DFT results

We ran TASK on H_i point defect near the interface of a-Y2O3 on a-SiO2 (5.6 Å into amorphous Y2O3 from interface 2, bonded to 1 O + 1 Y at charge +1 and to 4 Y at charge -2) (remark: one site in one model; the glass itself may hold the carrier; its depth differs with its charge; the same calculation in HSE06 missed its lab check) and found that its defect level (-1/-2) above E_V of a-Y2O3 is 5.10 eV.

We ran ωB97M-V/C-PCM//B3LYP-D4 on the aqueous oxidation of the Si-Ge bond of Si(OH)2-Ge on an edge of a ten-atom cage cut from silicon and capped with H, as on a (100) face, with Si elsewhere (a cluster model of SiGe) by HO2⁻ (stepwise oxidation mechanism, 3 additional explicit waters, etchant concentration 1 mol/L) (remark: this method missed its lab check; the change with temperature is unreliable; ωB97M-V's barriers for Ge and SiGe are far above those from measured etch rates) and found that its common logarithm of the transition-state theory (TST) rate per bond per second in 1 molar etchant at 80 °C is 7.7.

We ran DFT (r2SCAN) on an O atom (bonded to 1 In and 3 Zn; 3.94 Å from the defect) at interstitial H (charge -1; as H on metal; nearest metals In at 1.8 Å, Zn at 1.9 Å, Zn at 2.1 Å, In at 2.9 Å and In at 2.9 Å) in amorphous ternary oxide containing indium and zinc in a mole ratio of 1 to 2 (remark: not checked against measurements; a learned potential made the glass; usually not the lowest form at this charge; without the cell's charged background, about 0.2 eV higher per unit of positive charge; with the core hole its sign may differ) and found that its initial-state O 1s core-level binding energy shift relative to the O average in the defect-free film is -0.28 eV and its O 1s BE shift (initial state only, same atom, defective minus pristine) is 0.04 eV.

We ran rev-vdW-DF2 on the reaction Al(N(CH3)2)(hfac)* → Al(N(CH3)2)* + hfac* on Al/Cu-terminated θ-CuAl2(101) (hfac: hexafluoroacetylacetonate) (remark: the surface itself rearranges; a much lower path may exist; DFT didn't follow the whole path) and found that its stretched Al-O bond length in the TS geometry (bond breaking) is 2.43 Å, its imaginary frequency of the transition state (magnitude, rigid slab) is 101 cm-1, its transition-state net Bader charge of the adsorbate is -1.99 e and its ΔE_ZPE‡ for the forward reaction is -0.08 eV.

When the reaction B-O + CH3OH → B-OCH3 + H-O of one molecule with one B-O bond in amorphous Si28B6P4O75 (BPSG, 3 B : 2 P : 14 Si) (attack on B in one BO3 unit, breaking a representative 1.36 Å bond to the O that bridges 1 B and 1 Si at 124°) is calculated with transition-state theory on r2SCAN+rVV10 (remark: not checked against measurements; the glass is a bond-switching model; no tunnelling or back reaction), the decadic logarithm of the kinetic prefactor in s⁻¹ with the zero-point vibrational term at 25 °C is 12.7, the log₁₀ of the elementary-step rate constant in s⁻¹ once the molecule has reached the bond, at 400 °C is -2.5, the log₁₀ of the pseudo-first-order rate constant per bond in s⁻¹, in equilibrium with gas at 1 bar and 400 °C is -5.7, the decadic logarithm of the kinetic prefactor in s⁻¹ with the zero-point vibrational term at 400 °C is 11.8, the log₁₀ of the elementary-step rate constant in s⁻¹ once the molecule has reached the bond, at 900 °C is 3.3 and the log₁₀ of the pseudo-first-order rate constant per bond in s⁻¹, in equilibrium with gas at 1 bar and 900 °C is -1.6.

When an ordered monolayer of the thiol C7H8S (R-SH → RS* + H*, R = benzyl, H* on a surface anion) on bare monoclinic HfO2(001) is calculated with rev-vdW-DF2 (remark: this kind of calculation missed its lab check; at one density or more, includes a rearrangement of the surface), the preferred areal density based on per-molecule energy (2.53 versus 3.79) is 2.53 molecules/nm².

We ran PBEsol on HSE06 geometries on a complex of an interstitial fluorine atom and a chlorine atom occupying an oxygen lattice site (F(i)–Cl(O)) in monoclinic O2Zr (charge +1, spin 1/2, on the O site with 3 Zr at a mean 2.09 Å, about C1 symmetry, nucleus: Zr with 7 O at 2.04 to 2.36 Å and 1 Cl at 2.92 Å, 2.18 Å from the atom with the most spin) (remark: this charge is never the stable one; the isotropic part lacks core polarization) and found that its axial hyperfine parameter b of ⁹¹Zr (defined by A∥ = a + 2b) is 0.37 MHz.

We ran r2SCAN on r2SCAN+rVV10 geometries on reacted RuO4 (split into O2Ru (on Si) and 2 × O (on Si)) on (2×1)-reconstructed Si(100) surface with each dimer atom capped by one F (adsorbed at an areal density of 0.85/nm²) (remark: other products may be lower) and found that its vacuum level with the adsorbate relative to that of the adsorbate-free surface is 0.02 eV.